We ran r²SCAN+rVV10 on an unsupported ultrathin film of rutile-phase TiO2 (P42/mnm) consisting of 10 cation planes parallel to (001) (2×2 (84 Å²), 4×[O ⟶ 2 F] on each face) (remark: not checked against measurements) and found that its ⟨d_bond⟩ in cation layer 1 from the surface (both faces averaged) is 1.841 angstrom, its ⟨d_bond⟩ in cation layer 2 from the surface (both faces averaged) is 1.918 angstrom, its ⟨d_bond⟩ in cation layer 3 from the surface (both faces averaged) is 1.942 angstrom, its ⟨d_bond⟩ in cation layer 4 from the surface (both faces averaged) is 1.948 angstrom and its ⟨d_bond⟩ in cation layer 5 from the surface (both faces averaged) is 1.950 angstrom.